First-principles data

## SrCaO4 [P2/c]
MS2 results
remark: doubtful: it includes the strain energy of another functional's geometry
formation energy: -2.1 eV/atom